Calculated properties

formula; symmetry; case; observed; method; remark; net magnetization [Bohr magnetons per atom]
SrMnOTe; Cmcm; -; -; HSEsol; -; 1.1
MnPBr; Pca21; spins ferromagnetic; -; DFT-PBEsol; -; 0.3
Fe2Ni2N; P4/mmm; +2.4% biaxial strain parallel to (001); -; DFT-PBE; -; 1.3
LaMnAu2; P4/mmm; -; -; DFT (LDA); -; 1.0
antiperovskite Mn3GaC; -; ferromagnetic; Mn3GaC (cubic perovskite, Pm-3m): saturation moment per atom 0.852 μB (ferromagnetic cubic phase); WC; -; 0.8
Pr2TiAlO6; R-3; [0001] axis strained by +1%, remaining dimensions unchanged; -; DFT-r2SCAN; -; 0.5
VMoSeTe3; -; 2D sheet; -; DFT-PBEsol; -; 0.1
L12 Co3Pt; -; pressurized to 10 GPa; -; DFT (LDA); -; 1.3
MnLa2Se2Te2; -; sheet; -; DFT-HSE06; -; 0.7
SrMg5EuSi3; P4mm; -; -; PBE+U; -; 0.7
MnFeTi2O6; R3; -; -; RPBE; not the ground state; 0.9
FeTe2; P63/mmc; -; -; DFT (LDA); -; 0.6